Calculated properties

Task: estimate the TASK result for oxygen vacancy near the a-HfO2/a-Al2O3 interface (1.9 angstroms inside the Al2O3 (amorphous) from interface 1) (remark: one site in one model; shallow levels aren't counted; a lower structure may be missing).
Answer: stable charge state q at EF = EV (amorphous HfO2) 2 e and stable charge state at the CBM of amorphous HfO2 0.00 e